The neutral point defect V_N (site 1 of 4) in monoclinic Ga3B5N4As4 [Cm] (32-atom supercell) was studied in DFT (PBEsol), where its D(E) averaged from about 0.4 eV below to about 0.4 eV above E_F equals 0.112 states/eV per atom.
Sr3IrN3 [P63/m] was studied in DFT (r2SCAN), where its D(E) averaged from about 0.4 eV below to about 0.4 eV above E_F equals 0.585 states/eV per atom.